DFT results

Crystal & Case & Theory & Remark & Common logarithm of an upper bound to k in s⁻¹ at 300 °C, N$_2$ bath gas at 100 Pa \\
\hline
gas-phase reaction CuI → Cu + I & - & a collision-limit estimate on r²SCAN-D4//PBE0-D3(BJ) with Lindemann falloff & not checked against measurements & -18.1 \\
gas-phase reaction AlHI2 → AlI2 + H & - & a collision-limit estimate on PBE0-D3(BJ) with Lindemann falloff & not checked against measurements & -15.7 \\
the gas-phase reaction cyclo[CH(SiCl3)CHCHCHCH] → Cp + SiCl3 & - & a collision-limit estimate on PBE0-D3(BJ) with Lindemann falloff & not checked against measurements & -7.5 \\
the gas-phase reaction CH3C(CH2)NC(CH3)NC(CH3)CH3 → CH3C(CH2)NCNC(CH3)CH3 + CH3 & - & a collision-limit estimate on ωB97M(2)//PBE0-D3(BJ) with Lindemann falloff & not checked against measurements & -12.9 \\
gas-phase reaction CH2CHCCH → CH2CCCH + H & - & a collision-limit estimate on ωB97M(2)//PBE0-D3(BJ) with Lindemann falloff & not checked against measurements & -21.7 \\
gas-phase reaction RuOF4 → RuOF3 + F & - & a collision-limit estimate on CCSD(T)//PBE0-D3(BJ) with Lindemann falloff & not checked against measurements & -9.0 \\
gas-phase reaction BH2OCH(CH2N(CH3)2)(CH3) → BH2OCH(CH2NCH3)(CH3) + CH3 & - & a collision-limit estimate on r²SCAN-D4//PBE0-D3(BJ) with Lindemann falloff & not checked against measurements & -2.4 \\
gas-phase reaction Al(N(CH3)2)3 → Al(N(CH3)2)2 + N(CH3)2 & - & a collision-limit estimate on ωB97M-V//PBE0-D3(BJ) with Lindemann falloff & not checked against measurements & -15.6 \\
gas-phase reaction RhF3 → RhF2 + F & - & a collision-limit estimate on ωB97M(2)//PBE0-D3(BJ) with Lindemann falloff & not checked against measurements & -10.0 \\
gas-phase reaction NbCl5 → NbCl4 + Cl & - & a collision-limit estimate on ωB97M-V//PBE0-D3(BJ) with Lindemann falloff & not checked against measurements & -7.1 \\
the gas-phase reaction Al(CH3)2F → Al(CH3)2 + F & - & a collision-limit estimate on CCSD(T)//PBE0-D3(BJ) with Lindemann falloff & not checked against measurements & -44.5 \\
gas-phase reaction CO2 → CO + O & - & a collision-limit estimate on PBE0-D3(BJ) with Lindemann falloff & not checked against measurements; the products need a change of spin & -39.8 \\
the gas-phase reaction ScCp2Cl → ScCpCl + Cp & - & a collision-limit estimate on PBE0-D3(BJ) with Lindemann falloff & not checked against measurements & -15.5 \\
gas-phase reaction NH2CH2CH2NH2 → 2 CH2NH2 & - & a collision-limit estimate on r²SCAN-D4//PBE0-D3(BJ) with Lindemann falloff & not checked against measurements & -6.4 \\
gas-phase reaction Al(CH3CH2CH2CH2)(CH3)2 → Al(CH3CH2CH2CH2)(CH3) + CH3 & - & a collision-limit estimate on r²SCAN-D4//PBE0-D3(BJ) with Lindemann falloff & not checked against measurements & -11.0 \\
the gas-phase reaction CH3N(CH3)CHO → CH3N(CH2)CHO + H & - & a collision-limit estimate on r²SCAN-D4//PBE0-D3(BJ) with Lindemann falloff & not checked against measurements & -16.8 \\
gas-phase reaction Al(CH3)BrCl → Al(CH3)Br + Cl & - & a collision-limit estimate on ωB97M(2)//PBE0-D3(BJ) with Lindemann falloff & not checked against measurements & -28.3 \\
gas-phase reaction Al(C2H5)2(dmap) → Al(CH3NCH2CH(CH3)O)(C2H5)2 + CH3 & dmap: 1-dimethylamino-2-propoxide & a collision-limit estimate on PBE0-D3(BJ) with Lindemann falloff & not checked against measurements & -8.0 \\
the gas-phase reaction CH3NCO → CH3N + CO & - & a collision-limit estimate on PBE0-D3(BJ) with Lindemann falloff & not checked against measurements; the products need a change of spin & -14.3 \\
gas-phase reaction cyclo[CH2CH2CH2CHCH] → cyclo[CH2CH2CHCHCH] + H & - & a collision-limit estimate on ωB97M(2)//PBE0-D3(BJ) with Lindemann falloff & not checked against measurements & -15.5 \\
the gas-phase reaction WO2Cl → WO2 + Cl & - & a collision-limit estimate on ωB97M-V//PBE0-D3(BJ) with Lindemann falloff & not checked against measurements; spin-contaminated & -29.3 \\
gas-phase reaction SiH3OC(CF3)(CHC(CF3)(O)) → SiH3OC(CF3)(CHCO) + CF3 & - & a collision-limit estimate on PBE0-D3(BJ) with Lindemann falloff & not checked against measurements & -8.6 \\
gas-phase reaction Al(acac)Cl2 → Al(acac)Cl + Cl & acac: acetylacetonate & a collision-limit estimate on PBE0-D3(BJ) with Lindemann falloff & not checked against measurements & -29.7 \\
gas-phase reaction Al(C2H5)2(CH3O) → Al(C2H5)(CH3O) + C2H5 & - & a collision-limit estimate on r²SCAN-D4//PBE0-D3(BJ) with Lindemann falloff & not checked against measurements & -6.2 \\
gas-phase reaction AlH(CH3)Cl → Al(CH3)Cl + H & - & a collision-limit estimate on PBE0-D3(BJ) with Lindemann falloff & not checked against measurements & -13.9 \\
gas-phase reaction ScCl3 → ScCl2 + Cl & - & a collision-limit estimate on r²SCAN-D4//PBE0-D3(BJ) with Lindemann falloff & not checked against measurements & -31.6 \\
the gas-phase reaction cyclo[C(CH3)(SiCl3)CHCHCHCH] → MeCp + SiCl3 & - & a collision-limit estimate on CCSD(T)//PBE0-D3(BJ) with Lindemann falloff & not checked against measurements & -7.3 \\
gas-phase reaction WOF4 → WOF3 + F & - & a collision-limit estimate on PBE0-D3(BJ) with Lindemann falloff & not checked against measurements & -29.4 \\
gas-phase reaction cyclo[C(CH3)(SiH3)CHCHCHCH] → cyclo[C(SiH3)CHCHCHCH] + CH3 & - & a collision-limit estimate on r²SCAN-D4//PBE0-D3(BJ) with Lindemann falloff & not checked against measurements & -5.1 \\
gas-phase reaction Al(CH3)BrCl → AlBrCl + CH3 & - & a collision-limit estimate on CCSD(T)//PBE0-D3(BJ) with Lindemann falloff & not checked against measurements & -13.9 \\
gas-phase reaction CH3CH(CH3)CH3 → CH3C(CH3)CH3 + H & - & a collision-limit estimate on PBE0-D3(BJ) with Lindemann falloff & not checked against measurements & -17.1 \\
gas-phase reaction SiCl3OCH(CH2N(CH3)2)(CH3) → CH3N(CH2)CH3 + SiCl3OCHCH3 & - & a collision-limit estimate on PBE0-D3(BJ) with Lindemann falloff & not checked against measurements & -7.4 \\